First-principles data

## PtSSe3Ti (Pm, #6), (100) plane strained biaxially by +1.5%, remaining dimensions unchanged
r²SCAN+D3(BJ) results
lowest optical phonon frequency at Γ (imaginary shown as negative): 87.29 1/cm

## magnesium zinc oxide MgZn5O6 (P31m, #157)
r²SCAN+D4 results
remark: doubtful: it includes the strain energy of another functional's geometry
E_form: -1.91 eV atom⁻¹

## calcium metavanadate (C2/m, #12), under uniaxial strain of +1% in the [001] direction, other dimensions fixed
r2SCAN results
calculated minimum direct band gap: 3.232 eV

## CaMgN4Sr2Zn2 (Amm2, #38)
LC-ωPBE results
calculated energy band gap: 6.04 eV

## Ni3RhAl6 intermetallic (Amm2, #38)
MACE-MPA-0 (machine-learned potential) results
bulk elastic modulus: 156 GPa

## Ca4O8SiTi (Cmmm, #65)
MACE-MPA-0 (machine-learned potential) results
maximum zone-centre phonon frequency ω_max of the modelled cell: 852.2 1/cm

## yttrium hafnium nitride Y3HfN4 (Cmmm, #65)
r²SCAN-L results
DOS within ~0.2 eV of EF: 0.142 states/eV per atom

## RuAgGaAl (F-43m)
MACE-MPA-0 (machine-learned potential) results
bulk elastic modulus: 139 GPa